{"formula": "sphalerite ZnSe", "case": "uniaxial strain ∥ [001]: +3%", "lab value": "ZnSe (F-43m): band gap = 2.7 eV (p-type)", "xc": "HSE06", "computed VBM–CBM gap [eV]": 2.33}
{"formula": "ZnCd3Se3Te", "sg": "Cm, no. 8", "case": "uniaxial strain ∥ [100]: +1.5%", "xc": "HSE06", "computed VBM–CBM gap [eV]": 1.27}
{"formula": "In2Te", "sg": "C2/m, no. 12", "case": "(001) plane strained biaxially by -4.5%", "xc": "r²SCAN", "computed VBM–CBM gap [eV]": 0.00}
{"formula": "Ti2PdSi2", "sg": "Immm", "xc": "r²SCAN+SOC", "computed VBM–CBM gap [eV]": 0.00}
{"formula": "beta-W", "case": "uniaxial strain ∥ [110]: +1%", "lab value": "unstrained W (β, Pm-3n): band gap = 0 eV (a metal, no gap)", "xc": "HSE06", "computed VBM–CBM gap [eV]": 0.00}
{"formula": "TiCl2", "sg": "R3m, no. 160", "xc": "optB88-vdW", "computed VBM–CBM gap [eV]": 0.78}
{"formula": "Au3In", "sg": "Pm-3m", "xc": "PBEsol", "computed VBM–CBM gap [eV]": 0.00}
{"formula": "Al2BAs3", "sg": "I-4m2, no. 119", "xc": "B3LYP", "computed VBM–CBM gap [eV]": 2.24}
{"formula": "Cu3AgO2", "sg": "P2, no. 3", "case": "lattice parameters set to InCu3O2 values", "xc": "LAK", "computed VBM–CBM gap [eV]": 0.63}
{"formula": "BaSeCl", "sg": "Immm, no. 71", "xc": "r²SCAN", "computed VBM–CBM gap [eV]": 1.57}
{"formula": "Mg7BaO8", "sg": "P-6m2, no. 187", "xc": "HSE06", "computed VBM–CBM gap [eV]": 3.22}
{"formula": "CoFeSrSi2", "sg": "I-4m2, no. 119", "case": "(001) plane strained biaxially by +1.5%", "xc": "HSE06", "computed VBM–CBM gap [eV]": 0.00}